Within PBEsol+D3(BJ), Cd4S2TeSe (Pm) (remark: doubtful: it includes the strain energy of another functional's geometry) is found to have a mixing energy relative to Cd2SSe and Cd2STe in the P3m1 structure of 1.792 meV/atom.